a shorted capacitor of polar (Pca21) Hf0.5Zr0.5O2 (001) between Ti-ended TiN(111) electrodes, 8 cation planes thick, ordered alloy, rock-salt TiN strained to fit the film, single domain, polarization counted from cubic fluorite, with Ge in place of all the outermost cations at its top interface, at the top electrode | RPBE on r2SCAN+rVV10 geometries (remark: the same calculation in r2SCAN+rVV10 missed its lab check; an interface reacted; includes any change in the interface's bonding) | n-type SBH difference between polarization states (away from minus toward the electrode) 0.56 eV